Al$_{3}$Sc (scandium trialuminide), B step (close-packed, with a triangular microfacet) on the (111) surface, L12 structure, unreconstructed, one layer high by r²SCAN+rVV10 on rescaled PBEsol geometries (remark: this method missed its lab check) -> ratio of step energies (this one's per length to that of the A step (close-packed, with a square microfacet)) 1.31
In-Ga-Zn oxide (amorphous, 3:1:2 metal atomic ratio), In atom (bonded to 5 O at 2.08 to 2.19 Å), pristine, quenched model 6 by r²SCAN with semicore states (remark: such values missed their lab check, which had only other elements; a learned potential made the glass) -> quadrupole coupling C_Q of ¹¹⁵In 144 MHz
F⁻-mediated splitting of SiF$_{3}$-GeH$_{3}$ (SiGe model cluster) at its Si–Ge bond under aqueous conditions, extra explicit waters: 3, etchant: 1 M, mechanism: associative by r²SCAN-D4/SMD//B3LYP-D4 (remark: this method missed its lab check) -> Gibbs energy of the reactant complex relative to the separated reactants (25 °C) 34.9 kJ/mol, Gibbs energy of the first intermediate relative to the separated reactants (adduct, 25 °C) -23.2 kJ/mol, Gibbs energy of the second transition state relative to the separated reactants (Si-O forms, 25 °C) -4.1 kJ/mol, Gibbs energy of the second intermediate relative to the separated reactants (adduct, 25 °C) -16.7 kJ/mol, Gibbs energy of the third transition state relative to the separated reactants (Si-Ge breaks, 25 °C) 20.8 kJ/mol, Gibbs energy of the third intermediate relative to the separated reactants (with the bond broken and a new group on the center, 25 °C) -7.6 kJ/mol
amorphous In-Ga-Zn oxide (In:Ga:Zn = 2:1:1), Ga atom (bonded to 4 O; 2.35 Å from the defect) at interstitial H (charge +1; as a hydroxyl; nearest metals Ga at 2.3 Å, In at 2.4 Å, Ga at 2.5 Å, Ga at 2.8 Å and In at 3.0 Å) by HSE06 on r²SCAN geometries (remark: such values missed their lab check; a learned potential made the glass) -> quadrupole coupling C_Q of ⁷¹Ga -15.7 MHz
bare wurtzite ZnO(10-10), ordered monolayer of the phosphonic acid C4H11O3P (R-PO(OH)2 → RPO3H* + H*, R = butyl, H* on a surface anion), 2.39 molecules/nm², 2 per cell by optB88-vdW on rev-vdW-DF2 geometries (remark: not checked against measurements; protons moved, so the layer isn't quite the equation's product) -> reaction energy per molecule (from the uncoated surface and the gas, negative if favourable) -3.83 eV
one molecule of HCl on a freestanding graphene monolayer missing one six-membered ring, with one hydrogen atom on each of the 6 pore-edge atoms by rev-vdW-DF2 on r²SCAN+rVV10 geometries (remark: r2SCAN+rVV10 missed its lab check on the few such cases measured; partly strain, at r2SCAN+rVV10's lattice constant) -> energy relative to the free gas (at the transition state for passing through) 2.24 eV, barrier to pass through the sheet from its physisorption well 2.47 eV
Ge (germanium) (space group Fd$\bar{3}$m), shear plane (111), shear direction [11$\bar{2}$], constant isotropic confining pressure 8 GPa, all other stresses relaxed, stress and strain zeroed after pressurization by r²SCAN (remark: on a k-mesh that may miss the band edges) -> theoretical band gap (at 17.5% shear strain) 0.00 eV, theoretical band gap (at 21% shear strain) 0.00 eV, theoretical band gap (at 24.5% shear strain) 0.00 eV, theoretical band gap (at 28% shear strain) 0.00 eV
cleavage of the Si-Si bond in the silicon model cluster Si(SiH$_{3}$)$_{2}$(OH)-SiH$_{3}$ by HF assisted by a second HF in water, 3 extra explicit H2O, [preassociated etchant] = 1 M, associative mechanism by PBE0-D3(BJ)/SMD//B3LYP-D4 (remark: this method missed its lab check; the change with temperature is unreliable) -> log10 of the Eyring rate per bond in s⁻¹ (80 °C, 1 mol/L of preassociated etchant) -4.8